Computed values

According to DFT (r2SCAN), a Ga atom (bonded to 5 O; to 4 O without the defect; 3.78 Å from the defect) at an O vacancy (charge 0; the missing O was bonded to 2 In and 1 Zn; nearest metals In at 1.6 Å, In at 1.7 Å, Zn at 2.2 Å, Ga at 3.2 Å and Zn at 3.3 Å) in amorphous InGaZnO4 of low density (5.24 g/cm³) (remark: such values missed their lab check; a learned potential made the glass) has a ⁷¹Ga quadrupolar coupling constant C_Q of 18.1 MHz and a quadrupole asymmetry parameter η of 0.64.